Mg2Ba2AsPH2 (P31m)
functional: PBEsol+D3
remark: doubtful: it includes the strain energy of another functional's geometry
ΔE_mix vs. P3m1 BaMgAsH and P3m1 BaMgPH: 0.637 meV per atom